DFT results

Compound  Case  Theory  Remark  Result
amorphous HfO2 with 6.7 OH per nm²  reaction O-H* + HfCp(NMe2)3 → O-Hf(C5H5)(NMe2)2* + HNMe2 (HfCp(NMe2)3 = (cyclopentadienyl)tris(dimethylamido)hafnium), 1.19 nm² cell, gas at 10 Pa  transition-state theory on HSE06-D3(BJ)//r²SCAN+rVV10  r2SCAN+rVV10 missed its lab check on sticking probabilities; a lower path may exist; includes a rearrangement of the surface; one patch of a glass that a learned potential made  log10 of the site-normalized net reaction rate in s⁻¹ at 150 °C, with competing channels neglected 4.1; log10 of the site-normalized net reaction rate in s⁻¹ at 250 °C, with competing channels neglected 4.1; log10 of the site-normalized net reaction rate in s⁻¹ at 350 °C, with competing channels neglected 4.0; log10 of the site-normalized net reaction rate in s⁻¹ at 450 °C, with competing channels neglected 3.9
OH-terminated SiO₂(101) (α-cristobalite, single silanols, 4.9 OH nm⁻²)  etch step (*O)2ZrF2 + HCl(g) → (*O)ZrClF2···*OH (HCl adding across the Zr-O back bond; once the site has reacted with 1 HF; Zr in place of the reacting Si atom; the site also has a dative bond to *OH), computational cell spanning 1.63 nm² in the surface plane  r²SCAN+rVV10  -  barrier ZPE correction (referenced to the adsorbed initial state) -0.06 eV; ZPE correction to ETS (referenced to the separated reactants) 0.00 eV; ZPE correction to the reactant adsorption energy 0.06 eV; ΔZPE of reaction, from isolated reactants to product 0.13 eV